First-principles data

bare Cu(111) versus dried amorphous SiO2, with strained, exposed Si and 1.4 free OH per nm², initial uptake of methoxo(methyl)bis(methylcyclopentadienyl)hafnium with no inhibitor, precursor at 10 Pa
functional: transition-state theory on r2SCAN+rVV10 (no better than guessing on published processes)
remark: this method missed its lab check on sticking probabilities; first steps on ideal surfaces, not a film's selectivity; one patch of a glass that a learned potential made; the limits are for a further step that takes 1 s or no time; the slab has a lower form; this approach missed its lab check on selectivity; uptake on Cu(111) may be too high; uptake on dried SiO2 may be too high
lower limit of log10 of the uptake rate on Cu(111) over that on dried SiO2 (150 °C): -5.3
lower limit of log10 of the uptake rate on Cu(111) over that on dried SiO2 (250 °C): -5.9
lower limit of log10 of the uptake rate on Cu(111) over that on dried SiO2 (350 °C): -6.0
upper limit of log10 of the uptake rate on Cu(111) over that on dried SiO2 (150 °C): -0.1
upper limit of log10 of the uptake rate on Cu(111) over that on dried SiO2 (250 °C): -0.9
upper limit of log10 of the uptake rate on Cu(111) over that on dried SiO2 (350 °C): -1.7